Calculated properties

When GaN (wurtzite), Be content 4.17% and Zr content 4.17% of cation sites (stress-free, Ga44Be2Zr2N48 SQS supercell, one configuration) is calculated with DFT (LDA) (remark: not checked against measurements), the longitudinal sound speed along c at open circuit is 7.95 km/s.